cubic Sr$_{2}$RuH$_{6}$ (Fm$\bar{3}$m, #225) was studied in DFT-r2SCAN, where its Raman scattering efficiency of the strongest peak in the 1800–2800 cm⁻¹ range equals 0.0 10⁻⁹ per cm and steradian.